Simulation summary

compacted amorphous SiO2, reaction Si-O + HF → Si-F + H-O of one molecule with one Si-O bond, at one 1.65 Å bond picked for a low transition state, with the attacked Si bonded to 4 O, and the leaving O to 2 Si at an angle of 123° to the bond; r²SCAN+rVV10 (remark: the glass is a bond-switching model); theoretical gap of the cell at Γ (before the molecule comes) 6.28 eV; theoretical gap of the cell at Γ (with the molecule beside it, before it reacts) 6.27 eV; theoretical gap of the cell at Γ (at the transition state) 6.07 eV; theoretical gap of the cell at Γ (in the product) 6.31 eV
glassy phosphosilicate network of composition Si32P4O74 with 0.125 P atoms per Si, reaction P=O + HF → P(F)-OH of one molecule with one P=O bond, at one 1.45 Å bond picked for a low transition state, with the attacked P bonded to 4 O, and the double bond's O to 1 P; PBE0-D3(BJ) on r²SCAN+rVV10 geometries (remark: the glass is a bond-switching model; the highest of 2 saddles); theoretical gap of the cell at Γ (at the transition state) 7.97 eV
amorphous SiBCN with 8% H (modelled as Si28B24N54C8H10), reaction Si-N + H2O → Si-OH + H-N of one molecule with one Si-N bond, at one 1.74 Å bond picked as typical, with the attacked Si bonded to 4 N, and the leaving N to 1 B and 2 Si at angles of 116° and 121° to the bond; r²SCAN+rVV10 (remark: the glass is a bond-switching model; this glass's gap and easiest reactions may be those of defects; the attacked bond doesn't fully break); theoretical gap of the cell at Γ (at the transition state) 2.64 eV; theoretical gap of the cell at Γ (in the product) 2.67 eV
amorphous Si2N2O, reaction Si-N + H2 → Si-H + H-N of one molecule with one Si-N bond, at one 1.69 Å bond picked as typical, with the attacked Si bonded to 1 O and 3 N, and the leaving N to 3 Si at angles of 90° and 156° to the bond; PBE0-D3(BJ) on r²SCAN+rVV10 geometries (remark: a learned potential made the glass); theoretical gap of the cell at Γ (before the molecule comes) 4.96 eV; theoretical gap of the cell at Γ (with the molecule beside it, before it reacts) 5.01 eV